Calculations on an O atom (bonded to 1 In, 1 Ga and 1 Zn; to 2 Ga and 3 Zn without the defect; 3.44 Å from the defect) at interstitial H (charge -1; as a hydroxyl; nearest metals Ga at 2.4 Å, Zn at 2.5 Å, Zn at 2.5 Å, Zn at 2.9 Å and Ga at 3.1 Å) in amorphous InGaZnO4 of low density (5.53 g/cm³) with LAK on r2SCAN geometries (remark: such values missed their lab check; a learned potential made the glass; it may ionize in a larger cell; metals trap two of the electrons, and in HSE06 such forms are almost never as stable as charge +1; includes a lasting rearrangement of the glass) yield a nuclear quadrupole coupling constant C_Q of ¹⁷O of -2.76 MHz.